DFT results

At the r²SCAN+rVV10 level, the reaction Ge-S + HCl → Ge-Cl + H-S of one molecule with one Ge-S bond in glassy GeS2 (in the product, at one 2.14 Å Ge–S bond picked for a low product, with the attacked Ge bonded to 3 S, and the leaving S to 2 Ge at 104° to the bond) (remark: a learned potential made the glass; the molecule splits at another bond first; the attacked bond doesn't fully break) shows a Bader charge of the attacked Ge of 1.52 e, a Bader charge of the leaving S of -0.35 e, a Bader charge of the molecule's Cl of -0.49 e and a Bader charge of the transferred H of 0.11 e.